Computed values

Calculations on Sc3SiC (space group Pm-3m, cubic) with r2SCAN yield a near-Fermi-level density of states (DOS, window half-width ≈ 0.4 eV) of 0.421 states/eV per atom.
With MACE-MPA-0 (machine-learned potential), we obtain for Pb3CdSn2S6 (space group Amm2, orthorhombic) a wavenumber of the lowest-lying optical phonon at the Brillouin zone centre (negative if imaginary) of -95.05 cm⁻¹.
With PBEsol, we obtain for Ga4AlN2As3 (space group R3m, rhombohedral) an atomic volume of 17.6 Å³ per atom.
Calculations on platinum monogermanide (space group P3m1, trigonal) (in the SnGe lattice) with HSE06 yield a near-Fermi-level density of states (DOS, window half-width ≈ 0.2 eV) of 0.399 states/eV per atom.
Calculations on SrAuF5 (space group P-1, triclinic) with rVV10 (remark: doubtful: it includes the strain energy of another functional's geometry) yield an enthalpy of formation of -2.37 eV per atom.
Calculations on MgZrCo (space group Cmcm, orthorhombic) (at 9 GPa) with vdW-DF3-opt1 yield an atomic volume of 16.4 Å³ per atom.
With HSE06, we obtain for VAu3 (space group Pm-3m, cubic) a wavenumber of the lowest-lying optical phonon at the Brillouin zone centre (negative if imaginary) of 74.14 cm⁻¹.
With optB88-vdW, we obtain for CdMgSSe (space group Cm, monoclinic) (remark: doubtful: it includes the strain energy of another functional's geometry) an enthalpy of formation of -1.08 eV per atom.
With PBEsol+SOC, we obtain for MnRh2Sb (space group Fm-3m, cubic) (in the MnCo2Sb lattice) a magnetization M of 1.09 μ_B/atom.
With r2SCAN, we obtain for Co3CuAl2 (space group P4mm) (-1.5% biaxial strain in the (001) plane) a near-Fermi-level density of states (DOS, window half-width ≈ 0.2 eV) of 0.542 states/eV per atom, a degree of spin polarisation around E_F of -34.76 %, a largest single-site spin moment (m_max) of 1.749 Bohr magnetons, a strain energy per atom of -1.575 meV per atom and an average in-plane stress (tensile positive) of -2.352 GPa.
Calculations on MgSc2ZrO (space group P4/mmm) with MS2 yield a near-Fermi-level density of states (DOS, window half-width ≈ 0.2 eV) of 0.619 states/eV per atom.
Calculations on Pb3W2N6 (space group I4/mmm, tetragonal) (in the Ca3W2N6 lattice) with r2SCAN yield a calculated band gap of 0.00 eV.
Calculations on MnFe2ZnN (space group P4/mmm, tetragonal) (+2% biaxial strain parallel to (110), zero out-of-plane strain) with vdW-DF-C09 yield a magnetization M of 1.43 μ_B/atom.
Calculations on Zn5Se3STe (space group Cm, monoclinic) (+2% biaxial strain parallel to (001), zero out-of-plane strain) with CHGNet 0.3.0 (machine-learned potential) yield a strain energy per atom of 5.582 meV per atom and an average in-plane stress (tensile positive) of 1.849 GPa.
With r2SCAN, we obtain for Rb2PdAuF6 (space group Fm-3m, cubic) a D_calc of 5.875 g/cm³, an average distance from each atom to its closest neighbor of 2.299 Å and a lattice constant a of 8.729 Å.
With PBEsol+DMFT, we obtain for Au3VSe4 (space group P-43m, cubic) (biaxially strained by -0.75% in the (110) plane) a highest long-lived on-site d-electron moment in the paramagnetic (PM) phase of 0.093 Bohr magnetons and a maximum equal-time d-shell moment of 1.795 Bohr magnetons.